Computed values

crystal & space group & case & method & remark & magnetic moment [Bohr magnetons per atom] \\
\hline
monoclinic CaCoS$_2$O$_8$ & C2/m & 120° spin-spiral state & DFT-HSE06 & - & 0.0 \\
cubic Mo$_2$AuSe$_4$ & Fd$\bar{3}$m & lattice fixed to that of Cr$_2$AuSe$_4$ & DFT-HSE06 & - & 0.7 \\
tetragonal V$_5$CuFe$_4$ & P4/mmm & - & LDA (VWN) & - & 0.0 \\
triclinic MnTiF$_6$ & P$\bar{1}$ & biaxially strained by -2% in the (010) plane & DFT-PBEsol & - & 0.0 \\
monoclinic Mn$_7$Ni$_3$ & C2/m & - & DFT-HSE06 & not the ground state & 2.1 \\
orthorhombic Mo$_2$InGaO$_8$ & Imm2 & pressurized to 7.5 GPa & DFT-HSE06 & - & 0.2 \\
orthorhombic W$_2$VSnS$_8$ & Imm2 & - & rev-vdW-DF2 & - & 0.1 \\
orthorhombic Co$_7$Ag & Fmm2 & - & mBEEF & - & 1.6 \\